Computed values

tetragonal Mn$_2$IrAu (space group P4/nmm, no. 129) was studied in r2SCAN, where its density equals 13.82 g/cm³, its cohesive energy equals 4.61 eV/atom and its states at Fermi level equals 0.28 per eV per atom.
Within r2SCAN, monoclinic BaZr$_4$N$_6$ (space group P2/m, no. 10) is found to have a magnetic moment of 0.00 μB/atom.
Within r2SCAN, hexagonal TiBeC (space group P6$_3$/mmc, no. 194) is found to have a magnetic moment of 0.00 μB/atom.
hexagonal Co$_5$Ni$_2$Sn$_6$Sb (space group P6/mmm, no. 191) was studied in r2SCAN, where its formation energy equals 0.00 eV/atom.